Simulation summary

When triclinic Ag₄AlGa (space group P-1, No. 2) is calculated with DFT (r2SCAN), the field gradient Vzz (Ga) is 2.34 ×10²¹ V/m², the field gradient's asymmetry (Ga) is 0.15, the quadrupole coupling size (Ga) is 9.67 MHz, the highest NQR line (Ga) is 4.85 MHz, the field gradient Vzz (Al) is 0.51 ×10²¹ V/m² and the field gradient's asymmetry (Al) is 0.71.

We ran r2SCAN+rVV10 on orthorhombic Br₂ClCu₂Tl (space group Cmcm, No. 63) and found that its hole mass (along c) is 2.3 m_e, its hole mass (along a) is 5.6 m_e and its hole mass (along b) is 16 m_e.

When monoclinic Pt₂Yb₅ (space group C2/c, No. 15) is calculated with DFT (r2SCAN), the states at the Fermi level is 0.87 per eV per atom.

When tetragonal AuIn₂Rh (space group P4/mmm, No. 123) is calculated with DFT (r2SCAN), the formation energy is -0.3 eV per atom.